Simulation summary

[r²SCAN] O2 Pr2 Se1 (Amm2, orthorhombic): total (electronic + ionic) dielectric constant = 16.3
[r²SCAN] F6 Ge1 Tl2 (Fm-3m, cubic): total (electronic + ionic) dielectric constant = 13.8